Computed values

| compound | space group | theory | heat of formation [eV atom⁻¹] |
|---|---|---|---|
| CoAl2Te4 | P-3m1 | r2SCAN+rVV10 | -0.35 |